Formula & Space group & observed & Method & Remark & Formation energy [eV per atom] \\
\hline
PdNiPt$_6$Si$_8$ & Cm & - & PET-OMat-S (machine-learned potential) & - & -0.62 \\
Cs$_2$SiCl$_2$F$_4$ & I4/mmm & - & r2SCAN+rVV10 & doubtful: it includes the strain energy of another functional's geometry & -2.93 \\
Hf$_3$C$_2$N & I4/mmm & - & DFT (PBEsol) & - & -1.40 \\
RuMoSi & F$\bar{4}$3m & - & r2SCAN+rVV10 & doubtful: it includes the strain energy of another functional's geometry & -0.26 \\
silicon carbide & Pm & SiC (3C, F-43m): formation enthalpy -66.9 kJ/mol (300 K) & PET-MAD-S 1.6 (machine-learned potential) & - & 0.42 \\
ordered AlP$_{0.75}$As$_{0.25}$ & Pm & - & PET-OMat-S (machine-learned potential) & - & -0.58 \\
ordered KCd$_{0.5}$Zn$_{0.5}$Bi & P$\bar{6}$m2 & - & PET-OMAD-S+D3(BJ) (machine-learned potential) & - & -0.22 \\
Ge2SbInS5 & P3m1 & - & DFT (LDA) & doubtful: it includes the strain energy of another functional's geometry & -0.45 \\
BiSbSe$_3$ & R3m & - & PBE+D3(BJ) & - & -0.33 \\
Pt$_2$CoSi$_6$ & Immm & - & DFT (PBEsol) & - & -0.54 \\
ZrTi5N6 & C2/m & - & DFT (PBEsol) & - & -1.89 \\
ordered Zr$_{0.5}$Ti$_{0.5}$Cl$_4$ & P2 & - & DFT (LDA) & - & -1.95 \\
ZnCd7S4Se3Te & Pm & - & DFT (PBEsol) & doubtful: it includes the strain energy of another functional's geometry & -0.56 \\
LaSH & P4/nmm & - & DFT (r2SCAN) & - & -1.81 \\
GaCsTe$_2$ & C2/c & - & PET-OMat-S+D3(BJ) (machine-learned potential) & - & -0.70 \\
ordered NaTa$_{0.5}$Nb$_{0.5}$O$_3$ & R3 & - & DFT (r2SCAN) & doubtful: it includes the strain energy of another functional's geometry & -2.79 \\
ordered Cd$_{0.5}$Hg$_{0.5}$Te$_{0.25}$Se$_{0.75}$ & P3m1 & - & DFT (PBEsol) & - & -0.34 \\
HfNb3O8 & Pmmm & - & DFT (r2SCAN) & doubtful: it includes the strain energy of another functional's geometry & -2.91 \\
ordered Sn$_{0.5}$Si$_{0.25}$Ge$_{0.25}$O$_2$ & Immm & - & MACE-MPA-0 (machine-learned potential) & - & -1.98 \\
tantalum tetratelluride & P4/mcc & - & DFT (PBEsol) & - & -0.27 \\
NbCrS$_2$Se$_2$ & P2/m & - & MACE-MPA-0 (machine-learned potential) & doubtful: it includes the strain energy of another functional's geometry & -0.69 \\
ordered Hf$_{0.5}$Ti$_{0.5}$GeSi & C2 & - & PW91 & doubtful: it includes the strain energy of another functional's geometry & -0.41 \\
Cd$_3$SeTe$_2$ & P31m & - & DFT (LDA) & - & -0.41 \\
In$_2$CuAu & P$\bar{3}$m1 & - & PET-OMat-S (machine-learned potential) & - & -0.12 \\
GeSb2Se2Te2 & R3m & - & SevenNet-l3i5 (machine-learned potential) & doubtful: it includes the strain energy of another functional's geometry & -0.15 \\
ordered Ca$_2$TiSi$_{0.5}$Ge$_{0.5}$O$_6$ & I4/mmm & - & DFT (PBEsol) & - & -2.94 \\
Hf3AlN & Cmcm & - & PET-MAD-S 1.6 (machine-learned potential) & - & -1.04 \\
Zr3TiCo4Sb4 & P-43m & - & DFT (PBEsol) & - & -0.78 \\
ordered PbTe$_{0.5}$Se$_{0.5}$ & Cm & - & WC & doubtful: it includes the strain energy of another functional's geometry & -0.39 \\
Sn$_3$SiGeC$_3$ & P3m1 & - & revPBE & doubtful: it includes the strain energy of another functional's geometry & 0.46 \\
VScTe$_{10}$ & Amm2 & - & PBE+D3(BJ) & - & -0.29 \\
Al$_2$Ta$_3$Ti$_3$C$_4$ & P3m1 & - & DFT (LDA) & doubtful: it includes the strain energy of another functional's geometry & -0.75 \\